Calculated properties

| crystal | symmetry | system | method | remark | result |
|---|---|---|---|---|---|
| alpha′-NaV<sub>2</sub>O<sub>5</sub> | - | - | HSE03 | doubtful: a reported test of magnetic order or of stability may not show what is said of it | net moment 0.12 μB/atom |
| ZrPtS<sub>4</sub> | P2/m, No. 10 | - | r2SCAN meta-GGA | doubtful: it includes the strain energy of another functional's geometry | energy of formation -1.02 eV/atom |
| MoZrS<sub>4</sub> | P-6m2, No. 187 | - | PBE+D3(BJ) | doubtful | density of states within about 0.2 eV of the Fermi level 0.170 states/eV per atom |
| Ba4OBr6 | P63mc | -2.25% uniaxial strain along [0001] | DFT (PBE) | - | mean transverse strain 0.636 % |